Task: estimate the HSE result for F on C's site next to Mg on Si's site in 4H-SiC in P63mc (4H polytype, charge 0, spin 1/2, on the hexagonal site of C and the quasi-cubic site of Si, about C1 symmetry, nucleus: Si with 4 C at 1.88 to 1.89 Å, 2.92 Å from the atom with the most spin) (remark: this charge is never the stable one; the isotropic part lacks core polarization).
Answer: ²⁹Si isotropic hyperfine coupling constant -35.7 MHz and anisotropic HF interaction constant b for ²⁹Si (defined by A∥ = a + 2b) -2.46 MHz